DFT results

Nb<sub>7</sub>BaO<sub>9</sub> (No. 123)
functional: r2SCAN
volumetric mass density: 7.04 g/cm3
signed distance to the hull of all other phases (positive above): -3 meV/atom
E<sub>coh</sub>: 6.79 eV per atom
density of states at the Fermi energy: 0.21 per eV per atom

CdSiN<sub>2</sub> (No. 122)
functional: HSE06
computed direct band gap: 3.59 eV

SrLaCu2Sb2 (P-3m1)
functional: anisotropic Eliashberg theory in PBEsol
anisotropic Eliashberg T<sub>c</sub>: 0.0 K

In3AlSe5S (Pm)
functional: r2SCAN+rVV10
volumetric mass density: 5.13 g/cm3
signed distance to the hull of all other phases (positive above): 40 meV/atom
E<sub>coh</sub>: 3.59 eV per atom

AcSiH (No. 63)
functional: r2SCAN
average volume per atom: 20 Å3/atom

AlPtGe (No. 62), wavelength: 633, thickness: 10
functional: PBEsol, from the optical spectrum
intraband plasma energy ħω_p: 5.74 eV

Al<sub>4</sub>HfC<sub>4</sub> (No. 164)
functional: r2SCAN
bulk elastic modulus: 188 GPa

BePdS2 (P42/mmc)
functional: r2SCAN
total magnetic moment per atom: 0.0 Bohr magnetons per atom